At the MACE-MPA-0 (machine-learned potential) level, Ba2PdNiSb2 in P-6m2 (under biaxial strain of -1.2% in the (0001) plane) shows an energy relative to the unstrained structure of 3.657 meV per atom and an avg. in-plane stress (+ = tension) of -1.689 GPa.

According to SG4, ordered CdSn0.5Ge0.5P2 in Aem2 has a formation energy of -0.03 eV/atom.

According to HSE06, Cs2MnF6 in P-3m1 (-2% biaxial strain in the (0001) plane) has a highest spin moment of any atom of 2.881 μB.

At the r2SCAN level, Mn2NiSn3 in Cmmm shows a ρ of 7.449 g cm⁻³, a mean NN distance of 2.714 Å, a unit cell dimension a of 5.613 Å, a cell parameter along the b axis of 9.290 Å, a cell length c of 4.486 Å and a Mn-site bond length averaged over the 10 nearest neighbours of 2.752 Å.